formula  space group  case  experiment  functional  remark  electron band mass [m_e]
SbPbF₇  P1̄  -  -  DFT (LDA)  -  1.14
Ag₂LiSbTe₄  I4̄2m  -  -  DFT (r2SCAN)  doubtful: the gap is so narrow that the bands may be inverted  0.06
NaAgTlAlS₄  I4̄  -  -  mBJ  -  0.56
Ca₄BiTe₂Br  Cmme  -  -  DFT (r2SCAN)  doubtful  0.34
Ta₂MoO₈  Cmm2  ε_biax = +2.4% in the (100) plane, all other strains zero  -  DFT (r2SCAN)  doubtful  3.34
C₃IN  P2₁/m  lattice fixed to that of C₃BrN  -  HSE06+D3  -  0.69
LiNO3  R-3c  -  -  WC  -  3.74
Sr3As2O4Te2  R-3m  -  -  HSE06+D3(BJ)  -  0.46
Hg₃Zn₃Se₅Te  P3m1  -  -  TASK  -  0.09
GaSe₂  P1  uniaxial [100] strain of +0.8%  -  DFT-PBEsol  -  0.15
Y₂C₃N₆  C2/m  -  -  DFT-PBEsol  -  0.78
C₁₆F₈I₂  P2₁/c  under an applied pressure of 2 GPa  -  rVV10  doubtful  2.40
K₂O₈IBr  I4̄m2  -  -  M11-L  -  0.73
SrZrTi₂O₇  C2  lattice fixed to that of CaZrTi₂O₇  -  revTPSS  doubtful  2.75
NiPS₃  C2/m  uniaxial [100] strain of +3%  -  r2SCAN+rVV10  -  1.79
La₂Zr₂O₇ pyrochlore  -  -  -  r2SCAN+SOC  -  1.09
BeLi₂F₄  I4̄2m  -  -  r2SCAN+D3(BJ)  -  0.73
InScZnO₄  R3m  -  -  DFT-PBEsol  -  0.26
C₁₀H₁₂O₈  P1̄  under an applied pressure of 2 GPa  -  rVV10  doubtful  4.54
SnC2O4  C2/c  -1.5% biaxial strain in the (001) plane, other dimensions held  -  vdW-DF-cx  doubtful  3.94
CSe2  P42/mnm  +0.75% shear strain between [110] and [001]  -  rev-vdW-DF2  -  1.24
8H-ZnS  P6₃mc  (112̄0) plane strained biaxially by -2.4%  unstrained ZnS (hexagonal (C6v)): electron mass = 0.28 m_e (single crystal)  DFT-PBEsol  -  0.17
C₄H₆  C2/m  -  -  PBEsol+D3(BJ)  -  0.68
KNaTl₂Cl₈  I4̄  -  -  GLLB-SC  -  0.71